Computed values

MACE-MPA-0 (machine-learned potential) predicts that Ga2NiCoIr2FeHf (I212121) has a modulus of rigidity (Hill average) of 62.66 GPa, a Young's modulus (Voigt–Reuss–Hill average) of 170.1 GPa, a highest zone-center phonon frequency of the computed cell of 230.9 cm^-1, a mixing enthalpy with respect to P-4m2 HfFeIr2Co2Ga2 and P-4m2 HfFeIr2Ni2Ga2 of 4.365 meV/atom, a Poisson's ratio νH in the Hill approximation of 0.357 and an aggregate compressional wave velocity VP of 4.673 km s⁻¹.

HSE06 hybrid DFT predicts that BiSc2SbO8 (Immm) has a modulus of rigidity (Hill average) of 91.65 GPa, a Young's modulus (Voigt–Reuss–Hill average) of 235.6 GPa, a mixing enthalpy with respect to Cmmm ScBiO4 and Cmmm ScSbO4 of 1.687 meV/atom, a Poisson's ratio νH in the Hill approximation of 0.285, an aggregate compressional wave velocity VP of 7.014 km s⁻¹ and a speed of sound (shear waves, polycrystal) of 3.845 km s⁻¹.

SevenNet-l3i5 (machine-learned potential) predicts that Pt12CoNi2 (I4/m) has a modulus of rigidity (Hill average) of 69.90 GPa, a Young's modulus (Voigt–Reuss–Hill average) of 192.5 GPa, a C11 of 337.0 GPa, a C12 of 212.9 GPa, a C13 of 235.9 GPa and a C33 of 310.8 GPa.

SevenNet-l3i5 (machine-learned potential) gives Pd3Co2 (R-3m) a modulus of rigidity (Hill average) of 60.56 GPa, a Young's modulus (Voigt–Reuss–Hill average) of 161.1 GPa, a C11 of 282.0 GPa, a C12 of 132.1 GPa, a C13 of 91.19 GPa and a C33 of 240.7 GPa.

PET-MAD-S 1.6 (machine-learned potential) predicts that Zr3MoHf2Ta2C4N4 (C2/m) has a modulus of rigidity (Hill average) of 142.3 GPa, a Young's modulus (Voigt–Reuss–Hill average) of 354.4 GPa, a highest zone-center phonon frequency of the computed cell of 634.7 cm^-1, a Poisson's ratio νH in the Hill approximation of 0.245, an aggregate compressional wave velocity VP of 6.327 km s⁻¹ and a speed of sound (shear waves, polycrystal) of 3.675 km s⁻¹.

MACE-MPA-0 (machine-learned potential) predicts that MnBaP2S8 (P-3) has a modulus of rigidity (Hill average) of 19.15 GPa, a Young's modulus (Voigt–Reuss–Hill average) of 46.47 GPa, a C11 of 68.84 GPa, a C12 of 16.16 GPa, a C13 of 13.18 GPa and a C33 of 34.17 GPa.

MACE-MPA-0 (machine-learned potential) predicts that delafossite copper scandium oxide (R-3m) has a modulus of rigidity (Hill average) of 42.53 GPa, a Young's modulus (Voigt–Reuss–Hill average) of 115.7 GPa, a C11 of 205.4 GPa, a C12 of 76.80 GPa, a C13 of 96.25 GPa and a C33 of 326.5 GPa.

MACE-MPA-0 (machine-learned potential) gives Ru5Ni3 (C2/m) a modulus of rigidity (Hill average) of 125.2 GPa, a Young's modulus (Voigt–Reuss–Hill average) of 324.6 GPa, a highest zone-center phonon frequency of the computed cell of 183.7 cm^-1, a Poisson's ratio νH in the Hill approximation of 0.296, an aggregate compressional wave velocity VP of 6.272 km s⁻¹ and a speed of sound (shear waves, polycrystal) of 3.375 km s⁻¹.

SevenNet-l3i5 (machine-learned potential) predicts that RbLi2AcBi2 (C2/m) has a modulus of rigidity (Hill average) of 5.03 GPa, a Young's modulus (Voigt–Reuss–Hill average) of 13.43 GPa, a C11 of 22.95 GPa, a C12 of 5.32 GPa, a C13 of 12.37 GPa and a C33 of 15.56 GPa.

MACE-MPA-0 (machine-learned potential) predicts that AlTi2RhCu2 (I4/mmm) has a modulus of rigidity (Hill average) of 48.06 GPa, a Young's modulus (Voigt–Reuss–Hill average) of 129.6 GPa, a highest zone-center phonon frequency of the computed cell of 288.4 cm^-1, a Poisson's ratio νH in the Hill approximation of 0.348, an aggregate compressional wave velocity VP of 5.483 km s⁻¹ and a speed of sound (shear waves, polycrystal) of 2.648 km s⁻¹.

PET-OMat-S+D3(BJ) (machine-learned potential) gives Li2SiTeSe2 (Cmc21) a modulus of rigidity (Hill average) of 13.29 GPa, a Young's modulus (Voigt–Reuss–Hill average) of 35.01 GPa, a highest zone-center phonon frequency of the computed cell of 453.5 cm^-1, a Poisson's ratio νH in the Hill approximation of 0.317, an aggregate compressional wave velocity VP of 3.620 km s⁻¹ and a speed of sound (shear waves, polycrystal) of 1.876 km s⁻¹.

PET-OMat-S (machine-learned potential) gives AlGaMgSeS2Te (P1) a modulus of rigidity (Hill average) of 19.52 GPa, a Young's modulus (Voigt–Reuss–Hill average) of 49.30 GPa, a highest zone-center phonon frequency of the computed cell of 413.7 cm^-1, a mixing enthalpy with respect to P1 MgGaAlSe3Te and P1 MgGaAlS3Te of 1.541 meV/atom, a Poisson's ratio νH in the Hill approximation of 0.263 and an aggregate compressional wave velocity VP of 4.133 km s⁻¹.

r2SCAN meta-GGA predicts that sphalerite (zinc(II) sulfide) has a modulus of rigidity (Hill average) of 36.69 GPa, a Young's modulus (Voigt–Reuss–Hill average) of 95.45 GPa, a C11 of 109.4 GPa, a C12 of 65.07 GPa, a C44 of 51.44 GPa and a Poisson's ratio νH in the Hill approximation of 0.301. Measurements on it find a shear modulus of 33 GPa (cubic, polycrystal, 293 K, isotropic average from single-crystal data), a Young's modulus of 74.5 GPa (zinc blende), a C11 of 101 GPa (zincblende), a C12 of 65 GPa (sphalerite, single crystal, 298 K), a C44 of 46.2 GPa (cubic ZnS structure) and a Poisson's ratio of 0.29 (sphalerite, CVD material).

PET-MAD-S 1.6 (machine-learned potential) gives Ba2CaMgCd2P2As2 (Cm) a modulus of rigidity (Hill average) of 29.22 GPa, a Young's modulus (Voigt–Reuss–Hill average) of 72.86 GPa, a highest zone-center phonon frequency of the computed cell of 264.5 cm^-1, a mixing enthalpy with respect to Cmc21 BaCaCdPAs and Cmc21 BaMgCdPAs of -3.779 meV/atom, a Poisson's ratio νH in the Hill approximation of 0.247 and an aggregate compressional wave velocity VP of 4.209 km s⁻¹.

r2SCAN meta-GGA gives CaHgO2 (C2/m) a modulus of rigidity (Hill average) of 16.92 GPa, a Young's modulus (Voigt–Reuss–Hill average) of 47.29 GPa, a Poisson's ratio νH in the Hill approximation of 0.398, an aggregate compressional wave velocity VP of 3.893 km s⁻¹, a speed of sound (shear waves, polycrystal) of 1.605 km s⁻¹ and a Debye characteristic temperature from elastic data of 209.4 K.

rigid-ion Morse (force field) gives Ge2SnSiO8 (Imm2) a modulus of rigidity (Hill average) of 74.98 GPa, a Young's modulus (Voigt–Reuss–Hill average) of 205.4 GPa, a highest zone-center phonon frequency of the computed cell of 997.6 cm^-1, a mixing enthalpy with respect to I41md GeSiO4 and I41md GeSnO4 of 24.26 meV/atom, a Poisson's ratio νH in the Hill approximation of 0.370 and an aggregate compressional wave velocity VP of 7.807 km s⁻¹.

PET-OMAD-S (machine-learned potential) gives Mo3TaNb12 (Amm2) a modulus of rigidity (Hill average) of 33.24 GPa, a Young's modulus (Voigt–Reuss–Hill average) of 93.50 GPa, a highest zone-center phonon frequency of the computed cell of 233.4 cm^-1, a mixing enthalpy with respect to I4/mmm Nb3Mo and I4/mmm Nb3Ta of -2.019 meV/atom, a Poisson's ratio νH in the Hill approximation of 0.406 and an aggregate compressional wave velocity VP of 4.678 km s⁻¹.

MACE-MPA-0 (machine-learned potential) predicts that SnGe4Si (Cm) has a modulus of rigidity (Hill average) of 32.63 GPa, a Young's modulus (Voigt–Reuss–Hill average) of 84.18 GPa, a Poisson's ratio νH in the Hill approximation of 0.290, a Vickers hardness (empirical model) of 4.927 GPa, an aggregate compressional wave velocity VP of 4.725 km s⁻¹ and a speed of sound (shear waves, polycrystal) of 2.570 km s⁻¹.

MACE-MPA-0 (machine-learned potential) gives Pd2Ag2Ca3Sr (P-4m2) a modulus of rigidity (Hill average) of 16.52 GPa, a Young's modulus (Voigt–Reuss–Hill average) of 43.25 GPa, a highest zone-center phonon frequency of the computed cell of 171.3 cm^-1, a mixing enthalpy with respect to P4/mmm SrCa3Pd4 and P4/mmm SrCa3Ag4 of 3.996 meV/atom, a Poisson's ratio νH in the Hill approximation of 0.309 and an aggregate compressional wave velocity VP of 3.352 km s⁻¹.

SevenNet-0 (machine-learned potential) predicts that Cr2WPt (Ama2) has a modulus of rigidity (Hill average) of 40.64 GPa, a Young's modulus (Voigt–Reuss–Hill average) of 115.8 GPa, a highest zone-center phonon frequency of the computed cell of 265.4 cm^-1, a mixing enthalpy with respect to Pm-3n Cr3Pt and Pm-3n W3Pt of 18.95 meV/atom, a Poisson's ratio νH in the Hill approximation of 0.425 and an aggregate compressional wave velocity VP of 4.658 km s⁻¹.

PET-MAD-S 1.6 (machine-learned potential) predicts that Al2Pd4TiHf (P-6m2) has a modulus of rigidity (Hill average) of 57.93 GPa, a Young's modulus (Voigt–Reuss–Hill average) of 154.5 GPa, a C11 of 247.2 GPa, a C12 of 119.2 GPa, a C13 of 94.70 GPa and a C33 of 278.8 GPa.

MACE-MPA-0+D3(BJ) (machine-learned potential) gives Rb2TlP (Amm2) a modulus of rigidity (Hill average) of 8.02 GPa, a Young's modulus (Voigt–Reuss–Hill average) of 21.40 GPa, a Poisson's ratio νH in the Hill approximation of 0.334, an aggregate compressional wave velocity VP of 2.627 km s⁻¹, a speed of sound (shear waves, polycrystal) of 1.310 km s⁻¹ and a Debye characteristic temperature from elastic data of 132.4 K.

PET-OMat-S (machine-learned potential) gives Ga2S2Se (I41md) a modulus of rigidity (Hill average) of 19.40 GPa, a Young's modulus (Voigt–Reuss–Hill average) of 46.34 GPa, a C11 of 62.32 GPa, a C12 of 7.85 GPa, a C13 of 11.15 GPa and a C33 of 44.53 GPa.

MACE-MPA-0 (machine-learned potential) gives LaSrSi4 (I-4m2) a modulus of rigidity (Hill average) of 34.08 GPa, a Young's modulus (Voigt–Reuss–Hill average) of 87.46 GPa, a C11 of 89.77 GPa, a C12 of 48.70 GPa, a C13 of 51.84 GPa and a C33 of 130.9 GPa.

r2SCAN meta-GGA predicts that CrRbSe2 (R3m) has a modulus of rigidity (Hill average) of 29.56 GPa, a Young's modulus (Voigt–Reuss–Hill average) of 73.55 GPa, a C11 of 88.90 GPa, a C12 of 29.07 GPa, a C13 of 25.20 GPa and a C33 of 94.80 GPa.

r2SCAN meta-GGA gives Mg6SeS2Te3 (P31m) a modulus of rigidity (Hill average) of 16.07 GPa, a Young's modulus (Voigt–Reuss–Hill average) of 43.05 GPa, a mixing enthalpy with respect to P3m1 Mg2SeTe and P3m1 Mg2STe of -1.133 meV/atom, a Poisson's ratio νH in the Hill approximation of 0.339, an aggregate compressional wave velocity VP of 4.494 km s⁻¹ and a speed of sound (shear waves, polycrystal) of 2.216 km s⁻¹.

SevenNet-l3i5 (machine-learned potential) gives Pb2MgS2Se (P-3m1) a modulus of rigidity (Hill average) of 25.46 GPa, a Young's modulus (Voigt–Reuss–Hill average) of 66.43 GPa, a C11 of 80.72 GPa, a C12 of 41.48 GPa, a C13 of 43.10 GPa and a C33 of 94.20 GPa.

r2SCAN meta-GGA gives YGe2TaO8 (I-4m2) a modulus of rigidity (Hill average) of 88.87 GPa, a Young's modulus (Voigt–Reuss–Hill average) of 233.1 GPa, a C11 of 370.1 GPa and a C12 of 71.18 GPa.

PET-OMAD-S (machine-learned potential) gives Li2SiSe3 (Cmc21) a modulus of rigidity (Hill average) of 12.30 GPa, a Young's modulus (Voigt–Reuss–Hill average) of 32.62 GPa, a highest zone-center phonon frequency of the computed cell of 467.7 cm^-1, a Poisson's ratio νH in the Hill approximation of 0.326, an aggregate compressional wave velocity VP of 3.733 km s⁻¹ and a speed of sound (shear waves, polycrystal) of 1.898 km s⁻¹.

PET-MAD-S 1.6 (machine-learned potential) predicts that GaInAg2Ca4 (R-3m) has a modulus of rigidity (Hill average) of 19.71 GPa, a Young's modulus (Voigt–Reuss–Hill average) of 51.68 GPa, a C11 of 81.83 GPa, a C12 of 32.64 GPa, a C13 of 22.40 GPa and a C33 of 92.22 GPa.

PET-OMAD-S (machine-learned potential) gives Pt2NbZr5 (P-4m2) a modulus of rigidity (Hill average) of 57.21 GPa, a Young's modulus (Voigt–Reuss–Hill average) of 151.1 GPa, a highest zone-center phonon frequency of the computed cell of 246.3 cm^-1, a mixing enthalpy with respect to Pm-3n Nb3Pt and Pm-3n Zr3Pt of 4.679 meV/atom, a Poisson's ratio νH in the Hill approximation of 0.321 and an aggregate compressional wave velocity VP of 4.590 km s⁻¹.

DFT (PBEsol) gives Hg2MgSe2S (P1) a modulus of rigidity (Hill average) of 14.50 GPa, a Young's modulus (Voigt–Reuss–Hill average) of 39.81 GPa, a highest zone-center phonon frequency of the computed cell of 330.8 cm^-1, a mixing enthalpy with respect to Cm MgHg2S3 and Cm MgHg2Se3 of -0.050 meV/atom, a Poisson's ratio νH in the Hill approximation of 0.373 and an aggregate compressional wave velocity VP of 3.348 km s⁻¹.